First-principles data

At the MACE-MPA-0 (machine-learned potential) level, CuFeGa2Ir2Ti2 [P-4m2, #115] (-0.5% biaxial strain in the (001) plane) shows an energy difference ΔE with respect to the unstrained lattice of 0.382 meV atom⁻¹ and a mean biaxial stress (tension positive) of -0.875 GPa.